SiI₄ on a clean germanium (100) surface, p(2×2) reconstruction with asymmetric (buckled) dimers, associative (non-dissociative) adsorption at 0.78 nm⁻² / r2SCAN+rVV10 (remark: partly dissociated, with a bond stretched by over 18%; at best metastable, as a reacted form is lower in r2SCAN+rVV10) / shortest interfacial I-Ge bond, adsorbate I to substrate Ge 2.63 Å / largest adsorption-induced change in I-Si bond length 0.541 Å